Computed values

* N2H4* → 2 NH2* on acac-precovered Ru(10-15) (1.8 acac/nm²), 1.69 nm² cell, acac: acetylacetonate: RPBE//rev-vdW-DF2 (remark: the clean surface's cell may differ in width) energy of the transition state less that on the clean surface, both relative to the gas 0.05 eV
* MoBr4* + H* → MoBr3* + HBr* step on Si-terminated Mo3Si(110) bearing a H precoverage of 14.8 atoms per nm², 1.35 nm² cell: RPBE//rev-vdW-DF2 (remark: the barrier may be too high, as the path starts above the reactants' lowest state; the layer rearranges into a higher form than its reference, and a lower one may exist; the clean surface's value is doubtful) energy of the transition state less that on the clean surface, both relative to the gas 1.52 eV
* reaction Si2Cl6* → 2 SiCl3* on Si-terminated CoSi2(111) precovered with 2.7 (EtCp) per nm², 1.49 nm² cell: r²SCAN+rVV10//rev-vdW-DF2 (remark: the same calculation in rev-vdW-DF2 missed its lab check on clean surfaces' barriers; only an estimate, as no saddle converged; the clean surface's cell may differ in width; the clean surface's value is doubtful; it binds differently on the clean surface) energy of the transition state less that on the clean surface, both relative to the gas 1.47 eV
* surface reaction Rh(CH2CHCH2)(CO)2(ads) → Rh(CO)2(ads) + CH2CHCH2(ads) on CO-covered Rh(211) (7.5 CO per nm²), 1.07 nm² cell: RPBE//rev-vdW-DF2 (remark: the layer rearranges into a higher form than its reference, and a lower one may exist; it binds differently on the clean surface; the clean surface's value is doubtful) energy of the transition state less that on the clean surface, both relative to the gas 4.04 eV
* the reaction Pt(CH3)2(CO)2* → Pt(CH2)(CH3)(CO)2* + H* on Si-terminated PtSi(011) (axes b < a < c) precovered with 5.7 Cl per nm², 1.58 nm² cell: r²SCAN+rVV10//rev-vdW-DF2 (remark: the same calculation in rev-vdW-DF2 missed its lab check on clean surfaces' barriers; the surface itself rearranges; it binds differently on the clean surface) energy of the transition state less that on the clean surface, both relative to the gas 2.27 eV
* the reaction SiHCl3* → SiCl3* + H* on Si-terminated C54-TiSi2(111) precovered with 13.2 F per nm², 1.36 nm² cell: optB88-vdW//rev-vdW-DF2 (remark: the same calculation in rev-vdW-DF2 missed its lab check on clean surfaces' barriers; the barrier may be too high, as the path starts above the reactants' lowest state; the surface itself rearranges; counts from the reactant's rearranged layer; the top may be too high, as its layer is in a higher form than the reactant's; the search may have missed a lower arrangement of the layer; may include a further rebuilding of the surface; the layer is metastable; the clean surface's value is doubtful) energy of the transition state less that on the clean surface, both relative to the gas 2.12 eV
* SiH3CH3* dissociation to CH3* and SiH3* on the Si-terminated TaSi2(10-12) surface at a precoverage of 17.7 Ta nm⁻², 1.53 nm² cell: rev-vdW-DF2 (remark: this method missed its lab check on clean surfaces' barriers; the layer has a lower arrangement that the search missed; the barrier may be too high, as the path starts above the reactants' lowest state; the clean surface's value is doubtful) energy of the transition state less that on the clean surface, both relative to the gas -2.47 eV
* the reaction Cu(P(CH3)3)(Cp)* → Cu(cyclo[CCHCHCHCH])(P(CH3)3)* + H* on Al-terminated θ-CuAl2(001) precovered with 3.3 (Cp) per nm², 1.83 nm² cell: RPBE//rev-vdW-DF2 (remark: the surface itself rearranges; the layer rearranges into a higher form than its reference, and a lower one may exist; the search may have missed a lower arrangement of the layer; it binds differently on the clean surface) energy of the transition state less that on the clean surface, both relative to the gas 2.28 eV
* the reaction MoO2(acac)2* → MoO(acac)2* + O* on Mo(321) precovered with 5.4 CH3 per nm², 1.67 nm² cell, acac: acetylacetonate: rev-vdW-DF2 (remark: this method missed its lab check on clean surfaces' barriers; the barrier may be far too high, as the path may not begin at the reactant's lowest pose; the layer rearranges into a higher form than its reference, and a lower one may exist; the search may have missed a lower arrangement of the layer; the clean surface was searched harder than the layer; it binds differently on the clean surface) energy of the transition state less that on the clean surface, both relative to the gas 3.20 eV
* the reaction Ru(tmm)(CO)3* → Ru(CO)3* + tmm* on Al-terminated RuAl(100) precovered with 5.0 C2H5 per nm², 1.61 nm² cell, tmm: trimethylenemethane: r²SCAN+rVV10//rev-vdW-DF2 (remark: the same calculation in rev-vdW-DF2 missed its lab check on clean surfaces' barriers; DFT didn't follow the whole path; it binds differently on the clean surface; the clean surface's value is doubtful) energy of the transition state less that on the clean surface, both relative to the gas 2.45 eV
* reaction Co(iPr-dad)2* → Co(CH3CH(CH3)NCHCNCH(CH3)CH3)(iPr-dad)* + H* on Co/Si-terminated CoSi(100) precovered with 5.1 Cl per nm², 1.56 nm² cell, iPr-dad: 1,4-diisopropyl-1,4-diazabutadiene: r²SCAN+rVV10//rev-vdW-DF2 (remark: the same calculation in rev-vdW-DF2 missed its lab check on clean surfaces' barriers; the barrier may be far too high, as the path may not begin at the reactant's lowest pose; the energy of spin polarization is rev-vdW-DF2's; the slab's lower magnetic state isn't used; it binds differently on the clean surface) energy of the transition state less that on the clean surface, both relative to the gas 0.15 eV
* N(CH3)2(ads) → CH3NCH2(ads) + H(ads) on NbSi2(10-12) (Si termination, N precoverage 5.9 nm⁻²), 1.53 nm² cell: r²SCAN+rVV10//rev-vdW-DF2 (remark: the same calculation in rev-vdW-DF2 missed its lab check on clean surfaces' barriers; the layer has a lower arrangement that the search missed; the surface itself rearranges; the barrier may be too low, as DFT didn't follow the whole path) energy of the transition state less that on the clean surface, both relative to the gas -0.10 eV
* reaction Ni(iPr-amd)2* → Ni(iPr-amd)* + iPr-amd* on Al/Ni-terminated NiAl(110) precovered with 21.9 Ni per nm², 1.64 nm² cell, iPr-amd: N,N'-diisopropylacetamidinate: rev-vdW-DF2 (remark: this method missed its lab check on clean surfaces' barriers; the barrier may be far too high, as the path may not begin at the reactant's lowest pose; the surface itself rearranges; the program warned about an electronic state; the clean surface was searched harder than the layer; it binds differently on the clean surface) energy of the transition state less that on the clean surface, both relative to the gas -2.03 eV
* the reaction Mo((CH3)3CN)2(N(CH3)2)2* → Mo((CH3)3CN)(N(CH3)2)2* + (CH3)3CN* on Si-terminated tetragonal MoSi2(112) precovered with 4.8 H per nm², 1.65 nm² cell: RPBE//rev-vdW-DF2 (remark: the clean surface was searched harder than the layer; the clean surface's value is doubtful) energy of the transition state less that on the clean surface, both relative to the gas 0.48 eV
* reaction SiHCl3* → SiCl3* + H* on Si-terminated MnP-type RhSi(011) (axes b < a < c) precovered with 3.8 PF3 per nm², 1.58 nm² cell: optB88-vdW//rev-vdW-DF2 (remark: the same calculation in rev-vdW-DF2 missed its lab check on clean surfaces' barriers; it binds differently on the clean surface) energy of the transition state less that on the clean surface, both relative to the gas 0.33 eV
* reaction Si3H8* → SiH3SiH2* + SiH3* on Si-terminated IrSi(011) (axes b < a < c) precovered with 7.6 Si per nm², 1.57 nm² cell: r²SCAN+rVV10//rev-vdW-DF2 (remark: the same calculation in rev-vdW-DF2 missed its lab check on clean surfaces' barriers; it binds differently on the clean surface; the clean surface's value is doubtful) energy of the transition state less that on the clean surface, both relative to the gas 0.92 eV